formula & space group & theory & result \\
\hline
cesium manganese tin chloride Cs$_2$MnSnCl$_6$ & #225 & r2SCAN+U+rVV10 & electron DOS effective mass 1.3 m_e; electron effective density of states (Nc) at 300 K 3.7e+19 cm⁻³; energy of the next same-spin conduction band above the lowest conduction band 0.35 eV; m$_h$* 1.2 m_e; density-of-states mass m$_d$* for holes 2.3 m_e; N$_V$ (300 K) 8.7e+19 cm⁻³ \\
norsethite barium magnesium carbonate & #167 & DFT (r2SCAN) & Ba 5p orbital occupancy per atom 6.0; barycentre of the filled part of the Ba 5p band referenced to the valence band edge E$_v$ -10.80 eV; C 2p orbital occupancy per atom 1.4; barycentre of the filled part of the C 2p band referenced to the valence band edge E$_v$ -6.15 eV; O 2p orbital occupancy per atom 4.9; barycentre of the filled part of the O 2p band referenced to the valence band edge E$_v$ -3.32 eV \\